Simulation summary

Y₄Te₃S₄ (#12) by PBEsol -> formation energy per atom -1.8 eV/atom